## atomic F adsorbed on α-cristobalite SiO2(101) with 4.9 Si-CH3 per nm², coverage 0.61 per nm²
ωB97M-V//r2SCAN+rVV10 results
remark: not checked against measurements; at best metastable, as a reacted form is lower in r2SCAN+rVV10; a bond of the surface opens
ΔE_ads (negative means binding): -0.60 eV
binding energy relative to ½ F2 (negative = more stable than ½ F2): 0.22 eV